| formula | space group | system | theory | remark | result | expt. |
|---|---|---|---|---|---|---|
| ZrTaC2 | Pmm2 | neutral Ta-on-Zr antisite (site 1 of 3), 24-atom cell | DFT-PBEsol | - | average outward breathing displacement of the defect's nearest neighbours -0.040 Å; largest displacement of a host atom 0.049 Å | - |
| rutile SnO2 | No. 136 | neutral Sn-site vacancy, 24 atoms per supercell | WC | - | calculated largest energy gap near the Fermi level 1.185 eV; calculated energy gap between occupied and unoccupied states 0.000 eV | undoped SnO2 (P42/mnm): band gap = 3.62 eV (300 K) |
| Ca3GeN | Pm-3m | - | DFT (LDA) | - | bulk elastic modulus 66 GPa | - |
| SrAl4O7 | No. 15 | - | DFT-PBEsol | - | calculated largest energy gap near the Fermi level 3.795 eV; calculated energy gap between occupied and unoccupied states 3.795 eV | SrAl4O7 (C2/c): optical gap = 5.11 eV (powder, doped with 15% Dy3+, combustion synthesis, UV absorption) |
| ordered Sn0.5Si0.5O2 | No. 20 | Ta-for-Sn substitution, 1 in every 4 substituted | PET-OMat-S (machine-learned potential) | - | ΔE_sub -3.70 eV | - |
| Pd2Pt2TeSe3S4 | - | 2D sheet | RPBE | doubtful | ionisation energy 4.90 eV | - |
| Li2TaSbO6 | No. 148 | - | WC | - | calculated largest energy gap near the Fermi level 2.862 eV; calculated energy gap between occupied and unoccupied states 2.862 eV | - |
| Cs2SnI3Cl3 | No. 42 | - | DFT-PBE | - | V/N 42.5 Å³ per atom | - |